DFT results

Compound	Symmetry	Method	Result
paralstonite BaCa(CO3)2	-	r²SCAN	rms displacement of O along c at 298 K 0.130 Å; rms vibrational amplitude of oxygen in a direction perpendicular to c at 298 K 0.104 Å
TiAl3-type Pd3In	-	r²SCAN	rms displacement of Pd along c at 298 K 0.086 Å; rms vibrational amplitude of palladium in a direction perpendicular to c at 298 K 0.083 Å; rms displacement of In along c at 298 K 0.083 Å; rms vibrational amplitude of indium in a direction perpendicular to c at 298 K 0.082 Å
SrCaSe2	R-3m	r2SCAN+rVV10	rms displacement of Sr along c at 298 K 0.095 Å; rms vibrational amplitude of strontium in a direction perpendicular to c at 298 K 0.093 Å; rms displacement of Ca along c at 298 K 0.096 Å; rms vibrational amplitude of calcium in a direction perpendicular to c at 298 K 0.098 Å; rms displacement of Se along c at 298 K 0.092 Å; rms vibrational amplitude of selenium in a direction perpendicular to c at 298 K 0.092 Å
SrCaTeSe	R3m, rhombohedral	r2SCAN+rVV10	rms displacement of Sr along c at 298 K 0.102 Å; rms vibrational amplitude of strontium in a direction perpendicular to c at 298 K 0.100 Å; rms displacement of Ca along c at 298 K 0.103 Å; rms vibrational amplitude of calcium in a direction perpendicular to c at 298 K 0.106 Å; rms displacement of Te along c at 298 K 0.096 Å; rms vibrational amplitude of tellurium in a direction perpendicular to c at 298 K 0.098 Å
K2ThF6	P-62m	r²SCAN	rms displacement of K along c at 298 K 0.154 Å; rms vibrational amplitude of potassium in a direction perpendicular to c at 298 K 0.113 Å; rms displacement of Th along c at 298 K 0.070 Å; rms vibrational amplitude of thorium in a direction perpendicular to c at 298 K 0.090 Å; rms displacement of F along c at 298 K 0.115 Å; rms vibrational amplitude of fluorine in a direction perpendicular to c at 298 K 0.121 Å
Sr4Cu2Fe3O8Se2	I4/mmm, tetragonal	r²SCAN	rms displacement of O along c at 298 K 0.108 Å; rms vibrational amplitude of oxygen in a direction perpendicular to c at 298 K 0.094 Å; rms displacement of Se along c at 298 K 0.094 Å; rms vibrational amplitude of selenium in a direction perpendicular to c at 298 K 0.093 Å
BaNiF5	P212121	r2SCAN+U	r.m.s. amplitude of vibration of barium parallel to the a axis at 298 K 0.102 Å; b-axis RMS displacement of Ba at 298 K 0.096 Å; rms displacement of Ba along c at 298 K 0.090 Å; r.m.s. amplitude of vibration of nickel parallel to the a axis at 298 K 0.089 Å; b-axis RMS displacement of Ni at 298 K 0.086 Å; rms displacement of Ni along c at 298 K 0.078 Å
CoCO3	Pnma	r2SCAN+U	r.m.s. amplitude of vibration of cobalt parallel to the a axis at 298 K 0.081 Å; b-axis RMS displacement of Co at 298 K 0.071 Å; rms displacement of Co along c at 298 K 0.079 Å; r.m.s. amplitude of vibration of carbon parallel to the a axis at 298 K 0.078 Å; b-axis RMS displacement of C at 298 K 0.070 Å; rms displacement of C along c at 298 K 0.073 Å
YBS3	P21/c, monoclinic	r²SCAN	r.m.s. amplitude of vibration of sulfur parallel to the a axis at 298 K 0.098 Å; b-axis RMS displacement of S at 298 K 0.096 Å; rms displacement of S along c at 298 K 0.095 Å
Cu2NiSnO4	P2/m	r2SCAN+U	r.m.s. amplitude of vibration of tin parallel to the a axis at 298 K 0.062 Å; b-axis RMS displacement of Sn at 298 K 0.058 Å; rms displacement of Sn along c at 298 K 0.071 Å; r.m.s. amplitude of vibration of oxygen parallel to the a axis at 298 K 0.078 Å; b-axis RMS displacement of O at 298 K 0.079 Å; rms displacement of O along c at 298 K 0.070 Å
Ni7PtSi8	P-1, triclinic	r²SCAN	r.m.s. amplitude of vibration of nickel parallel to the a axis at 298 K 0.065 Å; b-axis RMS displacement of Ni at 298 K 0.064 Å; rms displacement of Ni along c at 298 K 0.071 Å; r.m.s. amplitude of vibration of platinum parallel to the a axis at 298 K 0.057 Å; b-axis RMS displacement of Pt at 298 K 0.056 Å; rms displacement of Pt along c at 298 K 0.065 Å
Cu2BeSiTe4	I-42m	r2SCAN+rVV10	rms displacement of Cu along c at 298 K 0.115 Å; rms vibrational amplitude of copper in a direction perpendicular to c at 298 K 0.118 Å; rms displacement of Be along c at 298 K 0.111 Å; rms vibrational amplitude of beryllium in a direction perpendicular to c at 298 K 0.112 Å; rms displacement of Si along c at 298 K 0.093 Å; rms vibrational amplitude of silicon in a direction perpendicular to c at 298 K 0.094 Å